Computed values

clean monoclinic WO₃(001), ordered monolayer of the thiol C11H24S (R-SH → RS* + H*, R = undecyl, H* on a surface anion), 3.69 molecules/nm², 2 per cell / rev-vdW-DF2 (remark: this kind of calculation missed its lab check; protons moved, so the layer isn't quite the equation's product) / height of the monolayer's topmost atom above that of the uncoated surface, excluding hydrogen atoms 9.5 Å
α-Al₂O₃ (surface orientation (0001), no adsorbates), ordered monolayer of the phosphonic acid C11H23O3P (R-PO(OH)2 → RPO3H* + H*, R = undec-10-enyl, H* on a surface anion), 3.41 molecules/nm², 2 per cell / rev-vdW-DF2 (remark: this kind of calculation missed its lab check; protons moved, so the layer isn't quite the equation's product; includes a rearrangement of the surface) / height of the monolayer's topmost atom above that of the uncoated surface, excluding hydrogen atoms 12.3 Å
unmodified molybdenum (110), ordered monolayer of the amine C12H27N (R-NH2 → RNH2*, R = dodecyl), 4.77 molecules/nm², 1 per cell / rev-vdW-DF2 (remark: this kind of calculation missed its lab check) / height of the monolayer's topmost atom above that of the uncoated surface, excluding hydrogen atoms 15.5 Å
bare Cu(111), ordered monolayer of the carboxylic acid C12H25NO2 (R-COOH → RCOO* + ½ H2, R = 11-aminoundecyl), 4.55 molecules per nm², 1 per cell / rev-vdW-DF2 (remark: this kind of calculation missed its lab check) / height of the monolayer's topmost atom above that of the uncoated surface, excluding hydrogen atoms 14.7 Å
unmodified ruthenium (0001), ordered monolayer of the alcohol C8H18O (R-OH → RO* + ½ H2, R = octyl), 4.54 molecules/nm², 2 per cell / rev-vdW-DF2 (remark: this kind of calculation missed its lab check) / height of the monolayer's topmost atom above that of the uncoated surface, excluding hydrogen atoms 9.7 Å
clean monoclinic HfO₂(001), ordered monolayer of the thiol C11H24S (R-SH → RS* + H*, R = undecyl, H* on a surface anion), 2.53 molecules/nm², 2 per cell / rev-vdW-DF2 (remark: this kind of calculation missed its lab check; includes a rearrangement of the surface) / height of the monolayer's topmost atom above that of the uncoated surface, excluding hydrogen atoms 7.7 Å
unmodified tungsten (110), ordered monolayer of the phosphonic acid C12H27O3P (R-PO(OH)2 → RPO3* + H2, R = dodecyl), 4.72 molecules/nm², 1 per cell / rev-vdW-DF2 (remark: this kind of calculation missed its lab check) / height of the monolayer's topmost atom above that of the uncoated surface, excluding hydrogen atoms 15.7 Å
pristine (100) face of TiN, ordered monolayer of the amine C18H39N (R-NH2 → RNH2*, R = octadecyl), 3.2 molecules/nm², 2 per cell / rev-vdW-DF2 (remark: this kind of calculation missed its lab check) / height of the monolayer's topmost atom above that of the uncoated surface, excluding hydrogen atoms 14.6 Å
clean (101) facet of anatase-phase TiO₂, ordered monolayer of the sulfonic acid C18H38O3S (R-SO3H → RSO3* + H*, R = octadecyl, H* on a surface anion), 5.17 molecules/nm², 2 per cell / rev-vdW-DF2 (remark: this kind of calculation missed its lab check) / height of the monolayer's topmost atom above that of the uncoated surface, excluding hydrogen atoms 23.4 Å